DFT results

| Crystal | Space group | System | Theory | Remark | Result |
|---|---|---|---|---|---|
| monoclinic hafnia | - | zirconium-lithium pair (Zr_Hf–Liᵢ) | PBE0 | some electrons of Zr_Hf–Li_i(-1) may be the host's own; some electrons of Li_i(-1) may be the host's own | binding energy (Zr_Hf (q = 0) + Liᵢ (q = -1) ⇌ (Zr_Hf-Liᵢ) (q = -1), isolated defects minus complex) 0.33 eV |
| wurtzite zinc(II) oxide | P6₃mc, #186 | silver-chlorine pair (Ag_Zn–Cl_O) | DFT (r2SCAN) | - | binding energy (Ag_Zn (q = 0) + Cl_O (q = +1) ⇌ (Ag_Zn-Cl_O) (q = +1), isolated defects minus complex) 0.42 eV; binding energy (Ag_Zn (q = -1) + Cl_O (q = +1) ⇌ (Ag_Zn-Cl_O) (q = 0), isolated defects minus complex) 0.79 eV |
| ordered Hf₀.₅Zr₀.₅O₂ | Pc, #7 | lanthanum-silicon pair (La_Zr–Si_Hf), ordered arrangement of the alloy atoms | hybrid DFT (HSE06) | the host may rearrange around La_Zr–Si_Hf(+2); the host may rearrange around La_Zr(+1) | binding energy (La_Zr (q = +1) + Si_Hf (q = +1) ⇌ (La_Zr-Si_Hf) (q = +2), isolated defects minus complex) 0.78 eV |
| monoclinic zirconium dioxide | - | niobium-fluorine pair (Nb_Zr–Fᵢ) | hybrid DFT (HSE06) | Nb_Zr–F_i(+2) can rearrange into a lower defect; Nb_Zr–F_i(+2) is lower with its parts further apart; Nb_Zr–F_i can rearrange into a lower defect; the host may rearrange around Nb_Zr–F_i(+2); F_i(+1) can rearrange into a lower defect; F_i can rearrange into a lower defect | binding energy (Nb_Zr (q = +1) + Fᵢ (q = +1) ⇌ (Nb_Zr-Fᵢ) (q = +2), isolated defects minus complex) -0.16 eV |
| α-gallium(III) nitride | - | cadmium-scandium pair (Cd_Ga–Sc_Ga) | hybrid DFT (HSE06) | - | binding energy (E_F at the VBM, isolated defects minus complex) 0.04 eV; binding energy (E_F at midgap, isolated defects minus complex) 0.06 eV; binding energy (E_F at the CBM, isolated defects minus complex) 0.06 eV; binding energy (neutral pair from neutral constituents, isolated defects minus complex) 0.04 eV |
| rutile TiO2 | P42/mnm | Al on Ti's site next to F on O's site | hybrid DFT (HSE06) | sensitive to the host's soft mode | binding energy (Al_Ti (q = 0) + F_O (q = +1) ⇌ (Al_Ti-F_O) (q = +1), isolated defects minus complex) 0.11 eV; binding energy (Al_Ti (q = -1) + F_O (q = +1) ⇌ (Al_Ti-F_O) (q = 0), isolated defects minus complex) 0.13 eV; binding energy (Al_Ti (q = -1) + F_O (q = 0) ⇌ (Al_Ti-F_O) (q = -1), isolated defects minus complex) 0.09 eV |
| θ-aluminum oxide | C2/m, #12 | hafnium-silicon pair (Hf_Al–Si_Al) | PBE0 | - | binding energy (Hf_Al (q = +1) + Si_Al (q = +1) ⇌ (Hf_Al-Si_Al) (q = +2), isolated defects minus complex) -0.42 eV; binding energy (Hf_Al (q = -1) + Si_Al (q = +1) ⇌ (Hf_Al-Si_Al) (q = 0), isolated defects minus complex) 1.32 eV; binding energy (Hf_Al (q = -1) + Si_Al (q = 0) ⇌ (Hf_Al-Si_Al) (q = -1), isolated defects minus complex) 1.50 eV; binding energy (Hf_Al (q = -1) + Si_Al (q = -1) ⇌ (Hf_Al-Si_Al) (q = -2), isolated defects minus complex) 1.34 eV |
| diamond cubic Si | Fd-3m | Zn on Si's site next to interstitial C | DFT (r2SCAN) | Zn_Si–C_i can rearrange into a lower defect | binding energy (Zn_Si (q = -1) + Cᵢ (q = 0) ⇌ (Zn_Si-Cᵢ) (q = -1), isolated defects minus complex) 1.31 eV; binding energy (Zn_Si (q = -2) + Cᵢ (q = 0) ⇌ (Zn_Si-Cᵢ) (q = -2), isolated defects minus complex) 0.83 eV |
| MgO | Fm-3m | F on O's site next to Ti on Mg's site | hybrid DFT (HSE06) | - | binding energy (E_F at the VBM, isolated defects minus complex) -1.21 eV; binding energy (E_F at midgap, isolated defects minus complex) -0.69 eV; binding energy (E_F at the CBM, isolated defects minus complex) 0.32 eV; binding energy (neutral pair from neutral constituents, isolated defects minus complex) 0.32 eV |
| zinc-blende Si₀.₅Ge₀.₅ | - | gallium-tin pair (Ga_Si–Sn_Ge), ordered arrangement of the alloy atoms | hybrid DFT (HSE06) | Sn_Ge(0) can rearrange into a lower defect | binding energy (E_F at the VBM, isolated defects minus complex) -0.09 eV; binding energy (E_F at midgap, isolated defects minus complex) -0.09 eV; binding energy (E_F at the CBM, isolated defects minus complex) -0.09 eV; binding energy (neutral pair from neutral constituents, isolated defects minus complex) -0.09 eV |
| beta-gallium(III) oxide | C2/m, #12 | carbon-tin pair (C_O–Sn_Ga) | hybrid DFT (HSE06) | - | binding energy (E_F at midgap, isolated defects minus complex) -0.57 eV; binding energy (E_F at the CBM, isolated defects minus complex) 1.56 eV; binding energy (neutral pair from neutral constituents, isolated defects minus complex) 1.20 eV |
| hexagonal lanthana | - | germanium-germanium pair (Ge_La–Ge_La) | hybrid DFT (HSE06) | - | binding energy (Ge_La (q = +1) + Ge_La (q = +1) ⇌ (Ge_La-Ge_La) (q = +2), isolated defects minus complex) -0.13 eV; binding energy (Ge_La (q = -1) + Ge_La (q = +1) ⇌ (Ge_La-Ge_La) (q = 0), isolated defects minus complex) 0.69 eV; binding energy (Ge_La (q = -1) + Ge_La (q = -1) ⇌ (Ge_La-Ge_La) (q = -2), isolated defects minus complex) 0.35 eV |
| alpha-SnO | P4/nmm | Ga on Sn's site next to interstitial H | hybrid DFT (HSE06) | - | binding energy (Ga_Sn (q = -1) + Hᵢ (q = +1) ⇌ (Ga_Sn-Hᵢ) (q = 0), isolated defects minus complex) 1.95 eV |
| low quartz (silicon dioxide) | - | boron-fluorine pair (B_Si–Fᵢ) | DFT (r2SCAN) | B_Si–F_i(0) can rearrange into a lower defect; B_Si–F_i can rearrange into a lower defect; F_i can rearrange into a lower defect | binding energy (B_Si (q = 0) + Fᵢ (q = 0) ⇌ (B_Si-Fᵢ) (q = 0), isolated defects minus complex) 2.27 eV |
| zinc-blende GaAs | F-43m | O on As's site next to Si on Ga's site | hybrid DFT (HSE06) | the host may rearrange around O_As(-1) | binding energy (O_As (q = -1) + Si_Ga (q = +1) ⇌ (O_As-Si_Ga) (q = 0), isolated defects minus complex) 0.91 eV |
| wurtzite beryllia | P6₃mc, #186 | boron-boron pair (B_Be–B_Be) | hybrid DFT (HSE06) | - | binding energy (B_Be (q = +1) + B_Be (q = +1) ⇌ (B_Be-B_Be) (q = +2), isolated defects minus complex) -0.80 eV; binding energy (B_Be (q = -1) + B_Be (q = +1) ⇌ (B_Be-B_Be) (q = 0), isolated defects minus complex) 1.90 eV; binding energy (B_Be (q = -1) + B_Be (q = 0) ⇌ (B_Be-B_Be) (q = -1), isolated defects minus complex) 2.50 eV; binding energy (B_Be (q = -1) + B_Be (q = -1) ⇌ (B_Be-B_Be) (q = -2), isolated defects minus complex) 1.45 eV |
| 4H-silicon carbide | P6₃mc, #186 | germanium-silicon pair (Ge_Si–Si_C) | hybrid DFT (HSE06) | Ge_Si–Si_C(+1) can rearrange into a lower defect | binding energy (E_F at the VBM, isolated defects minus complex) 0.10 eV |
| cubic indium(III) oxide | - | hafnium-hydrogen pair (Hf_In–Hᵢ) | DFT (r2SCAN) | - | binding energy (Hf_In (q = +1) + Hᵢ (q = +1) ⇌ (Hf_In-Hᵢ) (q = +2), isolated defects minus complex) -0.33 eV |
| h-boron nitride | P6₃/mmc, #194 | aluminum-vacancy pair (Al_B–Va_B) | hybrid DFT (HSE06) | Al_B–v_B(0) has rearranged away from the named sites; v_B can rearrange into a lower defect | binding energy (E_F at the VBM, isolated defects minus complex) 2.75 eV; binding energy (E_F at midgap, isolated defects minus complex) 1.57 eV; binding energy (neutral pair from neutral constituents, isolated defects minus complex) 2.75 eV |
| 2H-aluminum nitride | - | beryllium-silicon pair (Be_Al–Si_Al) | hybrid DFT (HSE06) | - | binding energy (E_F at the VBM, isolated defects minus complex) 0.08 eV; binding energy (E_F at midgap, isolated defects minus complex) 0.63 eV; binding energy (E_F at the CBM, isolated defects minus complex) 0.51 eV; binding energy (neutral pair from neutral constituents, isolated defects minus complex) 5.21 eV |
| β-silicon nitride | - | phosphorus-hydrogen pair (P_Si–Hᵢ) | DFT (r2SCAN) | some electrons of P_Si–H_i(-4) may be the host's own; P_Si–H_i(-4) may not be converged; some electrons of P_Si(-3) may be the host's own | binding energy (P_Si (q = -3) + Hᵢ (q = -1) ⇌ (P_Si-Hᵢ) (q = -4), isolated defects minus complex) 0.12 eV |